Task: estimate the r2SCAN meta-GGA result for LuGaBr (space group P-3m1).
Answer: ΔEf -1.28 eV atom⁻¹